Simulation summary

Compound & System & Method & Remark & Result \\
\hline
the gas-phase reaction Os(PF3)3 → Os(PF3)2 + PF3 & - & a collision-limit estimate on ωB97M(2)//PBE0-D3(BJ) & not checked against measurements; a ground state's spin is unsure & log10 k$_{∞}$ (s⁻¹), upper bound, 200 °C -3.9; log10 k$_{∞}$ (s⁻¹), upper bound, 300 °C 0.1; log10 k$_{∞}$ (s⁻¹), upper bound, 400 °C 2.8 \\
dissociation of adsorbed CH$_{3}$C(CH$_{3}$)CH$_{3}$ into adsorbed CH$_{3}$C(CH$_{2}$)CH$_{3}$ and adsorbed H on the Ru/Si-terminated (110) surface of CsCl-type RuSi & - & harmonic transition-state theory on rev-vdW-DF2 & this method missed its lab check on barriers & log10 of the forward rate constant in s⁻¹ at 200 °C 10.4; log10 of the forward rate constant in s⁻¹ at 300 °C 11.1; log10 of the forward rate constant in s⁻¹ at 400 °C 11.5; log10 of the reverse rate constant in s⁻¹ at 300 °C, per site at unit coverages 9.1 \\
atomic Cl adsorbed on AlN(10-10), with one F on each top Al and one H on each top N & coverage of 1.08 nm⁻² & r2SCAN+rVV10 & not checked against measurements & binding energy to the surface (negative if bound) -0.35 eV; E$_{ads}$ (vs. ½ Cl$_{2}$) 0.96 eV \\
clean Cu(111) surface & C atom (in C2H5; bonded to 3 H and C) of reacted ZnEt2 (split into C2H5Zn (on Cu) and C2H5 (on Cu)), surface coverage 0.67 nm⁻² & PBEsol ΔSCF on r2SCAN+rVV10 geometries & not checked against measurements; other products may be lower & shift in carbon 1s binding energy from that of C bonded to 3 H and C in diethylzinc (DEZ) vapor, once the pre-adsorption surface work function is added -1.17 eV \\
H atom elimination from BHI upon gas-phase electron capture to leave the BI⁻ anion & - & PBE0-D3(BJ)//ωB97X-D3(BJ) & not checked against measurements & thermodynamic threshold energy at 0 K 2.33 eV \\
AgCl(100) & reaction Ag* + Cl* + Hacac(g) → Ag(acac)* + HCl(g) at a top Ag atom (originally bonded to 4 Cl), 1.81 nm² cell & HSE06-D3(BJ)//r2SCAN+rVV10 & not checked against measurements; the whole slab distorted, so it may not be the real surface & energy change on ligand uptake 0.98 eV \\
Cl-covered Si(001)-2×1, strained by −3.0% in its plane & reaction SiH4(g) + Cl* → H* + SiH3Cl(g) (exchange with a surface group; the two bonds swap partners) at a surface Si atom, 2.22 nm² cell & rev-vdW-DF2//r2SCAN+rVV10 & not checked against measurements; includes a rearrangement after desorption & energy of desorption of the gaseous product -0.33 eV \\
product complex of the gas-phase protolysis Rh(C2H4)2Cp + HI → Rh(C2H4)2I + CpH & in the singlet electronic state & PBE0-D3(BJ)//ωB97X-D3(BJ) & not checked against measurements & relative enthalpy ΔH at 298 K (isolated reactants taken as zero) -33.9 kJ/mol \\
Al$_{0.75}$Sc$_{0.25}$N with 16.7% cation-site Y doping in the layered-hexagonal (h-BN-type) phase, layers held planar & pinned to the wurtzite polymorph's (0001) surface mesh, biaxial in-plane strain of 0%, cation disorder from a single Al$_{28}$Sc$_{12}$Y$_{8}$N$_{48}$ SQS & r2SCAN+rVV10 & - & average Bader charge of Al 2.50 e; average Bader charge of Y 1.94 e; average Bader charge of Sc 1.86 e; average Bader charge of N -2.25 e \\
amorphous TiO2 with 4.1 OH per nm² & reaction C4H12NOSi* + H* → C4H13NOSi at a full inhibitor layer of bis(dimethylamino)dimethylsilane (bound by SiMe2(NMe2)2 + H* → SiC4H12N* + C2H7N; 2.0 per nm²), 1.46 nm² cell & r2SCAN+rVV10 & one patch of a glass that a learned potential made & d$_{TS}$(H–O) of the bond formed in the reaction 1.26 Å; O–H separation at the saddle point for the bond that breaks 1.14 Å; N–Ti separation at the saddle point for the bond that breaks 2.35 Å; O–Ti separation at the saddle point for the bond that breaks 2.12 Å; TS imaginary frequency (lower bound) 759 cm⁻¹; ZPE correction to E$_{a}$ -0.10 eV \\
Al-site S at the [1$\bar{1}$0] symmetric tilt Σ3 (111) grain boundary in CsCl-type RuAl & areal solute density 1/0.62 nm⁻² & r2SCAN meta-GGA & not checked against measurements; the fracture surfaces are metastable & effect of solute on work of separation, per solute atom, Rice-Wang (positive = cohesion-enhancing, negative = embrittling), ground-state solute site on either fracture surface -2.00 eV; change in the Griffith work of interfacial separation due to the solute (most stable site on either fracture surface) -0.52 J/m²; solute segregation energy to the free surface of RuAl, substitutional bulk reference, most favourable site on either fracture surface (negative favours segregation) -2.52 eV \\
a-HfO$_{2}$ slab with 6.7 surface OH per nm² & HfCl4 adsorbed on a full inhibitor layer of trimethoxy(phenyl)silane (bound by SiPh(OMe)3 + H* → SiC8H11O2* + CH4O; 2.5 per nm²), 1.19 nm² surface unit cell & ωB97M-V//r2SCAN+rVV10 & not checked against measurements; one patch of a glass that a learned potential made & energy of molecular adsorption, with negative values meaning bound -1.17 eV \\
the reaction MoCl5* → MoCl4* + Cl* on Mo(110) precovered with 23.2 B per nm² & 1.12 nm² cell & rev-vdW-DF2 & the saddle is mainly another motion than the bond's breaking; further bonds break past the saddle & transition-state Mo–Cl bond length for the bond being broken 2.28 Å; transition-state imaginary-mode wavenumber with immobile slab atoms, sign dropped 36 cm⁻¹; Q$_{ads}$^TS (Bader, net) -0.45 e; zero-point vibrational energy correction to the forward reaction barrier -0.01 eV \\
O2 adsorbed on hydroxylated rutile SnO2(110), with 4.7 terminal OH and 4.7 bridging OH per nm² & coverage 0.78 per nm², intact & r2SCAN+rVV10 & - & E$_{def}$(surface) 0.00 eV; deformation energy of the adsorbate 0.00 eV; interaction energy between the distorted adsorbate and distorted surface -0.15 eV; nonlocal correlation contribution to the adsorption energy (dispersion) -0.10 eV; change in vibrational zero-point energy (ZPE) due to adsorption 0.02 eV; highest-frequency harmonic mode of the adsorbate 1623 cm⁻¹ \\
the reaction Mo(NH3)Cl2* → Mo(NH3)Cl* + Cl* on Mo/N-terminated β-Mo2N(001) & - & harmonic transition-state theory on RPBE//rev-vdW-DF2 & - & log10 of the forward rate constant in s⁻¹ at 200 °C 7.9; log10 of the forward rate constant in s⁻¹ at 300 °C 8.8; log10 of the forward rate constant in s⁻¹ at 400 °C 9.4; log10 of the reverse rate constant in s⁻¹ at 300 °C, per site at unit coverages 11.7 \\
[Zn(NH$_{3}$)$_{2}$(H$_{2}$O)$_{4}$]²⁺ in aqueous solution & six-coordinate octahedral, total spin 0 & B3LYP-D4/C-PCM with 12 explicit outer waters & - & Zn–NH₃ distance (mean) 2.123 Å; average Zn–O distance to the coordinated water molecules 2.200 Å; number of H-bonds donated by the solute to the outer waters 9; number of solute–outer water hydrogen bonds with the solute as acceptor 4 \\